Calculated properties

We ran r2SCAN on monoclinic AgSbSO₂F₆ in P2₁/c, #14 and found that its elastic constant C44 is 9.5 GPa, its elastic constant C55 is 4.5 GPa, its elastic constant C66 is -0.1 GPa, its elastic constant C15 is 0.7 GPa, its elastic constant C25 is 0.1 GPa and its elastic constant C35 is 0.1 GPa.

When orthorhombic AgScTiS₄ in Imma, #74 is calculated with r2SCAN, the elastic constant C11 is 119 GPa, the elastic constant C12 is 50.6 GPa, the elastic constant C13 is 61.5 GPa, the elastic constant C22 is 121 GPa, the elastic constant C23 is 74.0 GPa and the elastic constant C33 is 101 GPa.